DFT results

At the harmonic transition-state theory on r²SCAN+rVV10//rev-vdW-DF2 level, the reaction AlH3(N(CH3)3)* → AlH2(N(CH3)3)* + H* on Al-terminated θ-CuAl2(001) precovered with 6.2 I per nm² (1.46 nm² cell) (remark: the same calculation in rev-vdW-DF2 missed its lab check on clean surfaces' barriers; any barrier to entering the layer is left out; may be too fast, as any rise to the separated fragments isn't counted) shows a base-10 logarithm of the reaction probability per incident gas molecule at 300 °C, if not blocked by the layer of -1.9.
According to PBEsol on HSE06 geometries, a complex of a Si substitutional on B and a Be substitutional on B in h-BN (at the measured lattice, charge +1, spin 1/2, about C1 symmetry, nucleus: B with 3 N at 1.43 to 1.45 Å, 1.45 Å from the atom with the most spin) has an isotropic hyperfine parameter a for ¹¹B of -9.60 MHz, an A_dip(¹¹B) (A∥ = A_iso + 2A_dip) of 1.61 MHz, a ¹¹B quadrupolar coupling constant C_Q of 3.48 MHz and a Voronoi spin population of the atom of -0.003 electrons.
According to LDA on PBEsol geometries, Mg randomly substituted for Rh in cubic Rh (No. 225) (12.0 per 100 lattice sites) has a N(E_F) of 1.2 states/(eV atom).
At the rev-vdW-DF2 level, interstitially dissolved N in the subsurface region of Ti₅Si₃(0001) terminated by Si and Ti (the most weakly bound atom of an adsorbed layer of 4.2 N atoms/nm² (2 per cell), with the others left on the surface, most stable site 2.15 to 4.3 Å deep) shows a z(N) − z(top atoms of clean surface) of -3.88 Å, a d_min(N–Ti) of 2.14 Å, a shortest distance from this nitrogen atom to another nitrogen atom of the layer of 4.60 Å and an AIM atomic charge q_N of -1.71 e.
According to r2SCAN, a Rh substitutional on In in bixbyite In₂O₃ (on the In site with 6 O neighbours at a mean 2.18 Å, net spin 1 μB at charge +1 and 0 μB at charge 0) (remark: such values missed their lab check) has a structural relaxation energy of the q = +1 state from the atomic positions of the q = 0 state of 0.55 eV, a Huang-Rhys parameter for charge state +1, from the relaxed geometry of charge state 0 of 10, an effective phonon energy ħΩ in charge state +1, along the +1/0 configuration coordinate of 46 meV, a structural relaxation energy of the q = 0 state from the atomic positions of the q = +1 state of 0.60 eV, a Huang-Rhys parameter for charge state 0, from the relaxed geometry of charge state +1 of 11 and an effective phonon energy ħΩ in charge state 0, along the +1/0 configuration coordinate of 46 meV.
At the LAK on r²SCAN geometries level, a Ga atom (bonded to 5 O at 1.90 to 2.06 Å) in amorphous In-Ga mixed oxide with a molar In-to-Ga ratio of 1:5 (defect-free, quenched sample 7) (remark: such values missed their lab check; a learned potential made the glass) shows a ⁷¹Ga quadrupolar coupling constant C_Q of 12.9 MHz.
According to HSE06 + one-dimensional multiphonon theory, a complex of interstitial O and a P substitutional on Si in quartz (SiO₂) (No. 154) (net spin 0 μB at charge +1 and 1 μB at charge 0, in a metastable form at charge 0) (remark: a lower electronic state was found; one vibration describes it poorly; from an extrapolated curve; such values missed their lab check badly, and real capture can be far faster) has an electron capture cross section by direct multiphonon emission at 300 K for the defect in charge state +1 of 1.9e-14 cm², an electron capture cross section by direct multiphonon emission at 150 K for the defect in charge state +1 of 4.2e-14 cm², an electron capture cross section by direct multiphonon emission at 450 K for the defect in charge state +1 of 1.1e-14 cm², a C_n (300 K, direct multiphonon capture, defect charge q = +1 before capture) of 3.2e-07 cm³/s and an E_a of the electron capture cross section around 300 K, defect initially in charge state +1 of -0.03 eV.
At the RPBE at r²SCAN's lattice level, a complex of N on a lattice site and B on a lattice site in diamond (C) (charge -1, Cs symmetry) shows an interatomic distance d_N–C from the defect N, averaged over 2 adjacent C atoms of 1.455 Å and a B–N bond length at the defect of 1.519 Å.